When Sr3CoRhO6 in C2/c is calculated with r2SCAN+U, the ratio of bulk modulus to shear modulus is 2.11, the longitudinal sound velocity is 5.69 km/s, the shear wave velocity is 3.07 km/s, the Debye velocity is 3.42 km/s, the Debye temp. is 429 K and the minimum lattice thermal conductivity κ_min is 1.2 W/mK.
When Cr3RhIr4 in I4/mmm is calculated with r²SCAN (remark: metallic, and in good metals electrons carry most of the heat), the ratio of bulk modulus to shear modulus is 1.51, the longitudinal sound velocity is 5.56 km/s, the shear wave velocity is 3.30 km/s, the Debye velocity is 3.65 km/s, the Debye temp. is 455 K and the minimum lattice thermal conductivity κ_min is 1.2 W/mK.